First-principles data

When Al2Y2La (Cmmm) is calculated with r²SCAN, the mass per unit volume is 4.45 g/cm^3 and the cohesive energy (E_coh) is 4.18 eV per atom.
When Cr2FeSe4 (C2/m) is calculated with r²SCAN, the mass per unit volume is 5.81 g/cm^3, the decomposition energy ΔE_d (compound minus competing phases) is 23 meV atom⁻¹ and the cohesive energy (E_coh) is 3.80 eV per atom. As measured, it has a density of 5.71 g/cm³ (monoclinic, NiAs-related, X-ray).
We ran r²SCAN on Pd2AgH2 (P-3m1) and found that its mass per unit volume is 9.75 g/cm^3, its decomposition energy ΔE_d (compound minus competing phases) is 14 meV atom⁻¹ and its DOS at E_F is 0.24 per eV per atom.
We ran r²SCAN on PbSr2Na2O5 (C2/m) and found that its mass per unit volume is 5.64 g/cm^3, its decomposition energy ΔE_d (compound minus competing phases) is 48 meV atom⁻¹ and its cohesive energy (E_coh) is 4.32 eV per atom.
We ran r2SCAN+rVV10 on TlNaB2S6 (P-1) and found that its mass per unit volume is 3.57 g/cm^3, its decomposition energy ΔE_d (compound minus competing phases) is 22 meV atom⁻¹ and its cohesive energy (E_coh) is 4.03 eV per atom.
When RhMg2 (Pnma) is calculated with r²SCAN, the mass per unit volume is 5.10 g/cm^3, the decomposition energy ΔE_d (compound minus competing phases) is 28 meV atom⁻¹, the cohesive energy (E_coh) is 3.36 eV per atom and the DOS at E_F is 0.39 per eV per atom.
We ran r²SCAN on HfSi17N24 (Pm) and found that its mass per unit volume is 3.67 g/cm^3, its decomposition energy ΔE_d (compound minus competing phases) is 42 meV atom⁻¹ and its cohesive energy (E_coh) is 6.05 eV per atom.
When lithium tetrabromogallate (I-4) is calculated with r2SCAN+rVV10, the mass per unit volume is 3.69 g/cm^3, the decomposition energy ΔE_d (compound minus competing phases) is 8 meV atom⁻¹ and the cohesive energy (E_coh) is 2.98 eV per atom.
When double perovskite MoZnBa2O6 is calculated with r²SCAN, the mass per unit volume is 6.62 g/cm^3, the decomposition energy ΔE_d (compound minus competing phases) is -6 meV atom⁻¹ and the cohesive energy (E_coh) is 5.41 eV per atom.
We ran PBEsol on AlNb12Ge2Te (Fm-3) and found that its mass per unit volume is 8.62 g/cm^3 and its DOS at E_F is 1.39 per eV per atom.
We ran r²SCAN on Be8Cu7Co (Pm-3m) and found that its mass per unit volume is 6.32 g/cm^3, its decomposition energy ΔE_d (compound minus competing phases) is 3 meV atom⁻¹, its cohesive energy (E_coh) is 4.03 eV per atom and its DOS at E_F is 0.23 per eV per atom.
We ran r²SCAN on LuMgIn2 (I4/mmm) and found that its mass per unit volume is 7.61 g/cm^3, its decomposition energy ΔE_d (compound minus competing phases) is 106 meV atom⁻¹, its cohesive energy (E_coh) is 3.04 eV per atom and its DOS at E_F is 0.44 per eV per atom.